Calculated properties

According to PBEsol, Ce8Sb2S15 (I4_1cd) has an a-axis length of 15.367 angstrom and a cell parameter along the c axis of 19.372 angstrom. When it is measured, a = 15.66, c = 19.68 Å (tetragonal).